First-principles data

| Compound | Symmetry | Theory | Remark | Heat of formation [eV atom⁻¹] |
|---|---|---|---|---|
| MgAl2GeN4 | Pm | SevenNet-0 (machine-learned potential) | - | -0.98 |
| CsKH2I4 | I422 | r2SCAN+D4 | - | -1.04 |
| Rb3TlCl4 | I4/mmm | r2SCAN+D3(BJ)-ATM | - | -2.01 |
| SrAgP | P-6m2 | hybrid DFT (HSE06) | doubtful: it includes the strain energy of another functional's geometry | -0.78 |